When monoclinic Cu2SnTeS2 in Cc is calculated with DFT (LDA) (remark: doubtful: it includes the strain energy of another functional's geometry), the formation energy referenced to the Cc phases of Cu2SnS3 and Cu2SnTe3 is 8.763 meV/atom.